With r²SCAN, we obtain for MgTiN2 in P2/c a bulk modulus of 198 GPa.

With GGA-PBEsol, we obtain for Sc6CP2 in P21/c a net magnetic moment μ of 0.00 μ_B/atom.